Within r2SCAN, Pd4Cu3Sn2 intermetallic [C2/m] (+1% biaxial strain in the (100) plane) is found to have a lattice constant a of 8.185 Å, a lattice parameter b of 4.118 Å, a c of 8.282 Å, a theoretical density of 10.40 g/cm³, an average distance from each atom to its closest neighbor of 2.650 Å and a shortest center-to-vertex distance in the Sn coordination polyhedron of 2.680 Å.
PbRu2S6 (lead ruthenium sulfide) [P-31m] was studied in r2SCAN, where its lattice constant a equals 6.542 Å, its c equals 4.572 Å, its theoretical density equals 5.896 g/cm³, its average distance from each atom to its closest neighbor equals 2.417 Å, its shortest center-to-vertex distance in the Ru coordination polyhedron equals 2.369 Å and its maximum first-shell Ru–neighbour separation r_max equals 2.369 Å.
MgZrIrIn intermetallic [F-43m] was studied in r2SCAN, where its lattice constant a equals 6.597 Å, its theoretical density equals 9.777 g/cm³ and its average distance from each atom to its closest neighbor equals 2.857 Å.
Within HSE06, wurtzite BeSe [P63mc] is found to have a lattice constant a of 3.627 Å, a c of 5.980 Å, a theoretical density of 4.288 g/cm³ and an average distance from each atom to its closest neighbor of 2.226 Å. Experimentally, BeSe (sphalerite, F-43m) has a density of 4.315 g/cm³.
Sn4Se3Te [Cmmm] (+2.4% biaxial strain in the (010) plane) was studied in r2SCAN, where its lattice constant a equals 8.842 Å, its lattice parameter b equals 12.18 Å, its c equals 4.422 Å, its theoretical density equals 5.855 g/cm³, its average distance from each atom to its closest neighbor equals 3.026 Å and its shortest center-to-vertex distance in the Se coordination polyhedron equals 2.969 Å.
Within r²SCAN+D3(BJ), CSe2 [P42/mnm] (at 3 GPa) (remark: doubtful) is found to have a lattice constant a of 5.045 Å, a c of 5.654 Å and a volume change of -22.60 %.
Ca2AgBiSe4 (calcium silver bismuth selenide) [P2/m] was studied in r2SCAN, where its lattice constant a equals 7.186 Å, its lattice parameter b equals 4.204 Å, its c equals 7.266 Å, its theoretical density equals 5.723 g/cm³, its average distance from each atom to its closest neighbor equals 2.945 Å and its conventional-cell β equals 109.5 degrees.
Ba2SrCu3As3 (barium strontium copper arsenide) [R32] (R32 order with 67% unlike pairs) was studied in r2SCAN, where its lattice constant a equals 7.417 Å, its c equals 13.73 Å, its theoretical density equals 5.924 g/cm³ and its average distance from each atom to its closest neighbor equals 2.750 Å.